First-principles data

[DFT-PBEsol] orthorhombic Pd₂GdSiGe (Cmcm): formation energy = -0.94 eV per atom
[BEEF-vdW] Mg3Tl4Al2 (C2/m): reflectance at 589 nm = 83.46 %, refractive index at 589 nm = 1.573, extinction coefficient at 589 nm = 5.606, refractive index at 193 nm = 0.188, extinction coefficient at 193 nm = 1.681